Simulation summary

Formula  Case  Functional  Remark  Result
CCHCH(O)CC(ads) → CCCHO(ads) + CHC(ads) on Ru(10-15)  -  harmonic transition-state theory on RPBE//rev-vdW-DF2  -  log10 of the rate constant of the forward reaction in s⁻¹ at 200 °C 6.0; log10 of the rate constant of the forward reaction in s⁻¹ at 300 °C 7.5; log10 of the rate constant of the forward reaction in s⁻¹ at 400 °C 8.5; log10 of the site-normalized backward rate constant in s⁻¹ at unit coverages, 300 °C -3.6
the reaction Mo(acac)2* + O* → Mo(CH3C(O)CHC(CH2)O)(acac)* + OH* on Mo(321)  acac: acetylacetonate  harmonic transition-state theory on optB88-vdW//rev-vdW-DF2  the same calculation in rev-vdW-DF2 missed its lab check on barriers  log10 of the forward rate constant in site⁻¹ s⁻¹ at 200 °C and unit coverages 3.1; log10 of the forward rate constant in site⁻¹ s⁻¹ at 300 °C and unit coverages 4.8; log10 of the forward rate constant in site⁻¹ s⁻¹ at 400 °C and unit coverages 6.0; log10 of the site-normalized backward rate constant in s⁻¹ at unit coverages, 300 °C 4.5
reaction RhCp(CO)2* + H* → Rh(CO)2* + CpH* on Rh(211)  -  harmonic transition-state theory on r2SCAN+rVV10//rev-vdW-DF2  the same calculation in rev-vdW-DF2 missed its lab check on barriers; a bond is so stretched that an adsorbate may be little more than its pieces; the saddle is only one stage's, and another may be higher; DFT didn't follow the whole path; the slab's lower magnetic state isn't used  log10 of the forward rate constant in site⁻¹ s⁻¹ at 200 °C and unit coverages 2.9; log10 of the forward rate constant in site⁻¹ s⁻¹ at 300 °C and unit coverages 4.6; log10 of the forward rate constant in site⁻¹ s⁻¹ at 400 °C and unit coverages 5.9
the reaction CH2C(O)CHCHCHCH* → CHCHCHCHC(CH)O* + H* on Ir(211)  -  harmonic transition-state theory on rev-vdW-DF2  this method missed its lab check on barriers  log10 of the rate constant of the forward reaction in s⁻¹ at 200 °C 7.7; log10 of the rate constant of the forward reaction in s⁻¹ at 300 °C 8.7; log10 of the rate constant of the forward reaction in s⁻¹ at 400 °C 9.4; log10 of the site-normalized backward rate constant in s⁻¹ at unit coverages, 300 °C 5.1